When the reaction Ru(CH2CHCHCH2)(PhEt)* + O* → Ru(CH2CHCHCH)(PhEt)* + OH* on Ru(10-15) (PhEt: ethylbenzene) is calculated with harmonic transition-state theory on rev-vdW-DF2 (remark: this method missed its lab check on barriers; a lower path, on which other bonds change too, may exist; a much lower path may exist; further bonds break past the saddle), the log10 of the forward rate coefficient in s⁻¹ per surface site at 200 °C, for unit coverages of the reactants is -8.1, the log10 of the forward rate coefficient in s⁻¹ per surface site at 300 °C, for unit coverages of the reactants is -4.6, the log10 of the forward rate coefficient in s⁻¹ per surface site at 400 °C, for unit coverages of the reactants is -2.1 and the 300 °C reverse rate constant per site at unit coverages, log10(k/s⁻¹) is -14.6.